DFT results

KBiF4 [Pmmn]; HSE06 hybrid DFT; calculated band gap: 6.47 eV